Q: What does DFT (r2SCAN) give for the (001) facet of Bi$_{2}$O$_{2}$(SO$_{4}$) [C2/c] (top layer Bi, then O)?
A: The theoretical band gap at the surface is 3.34 eV.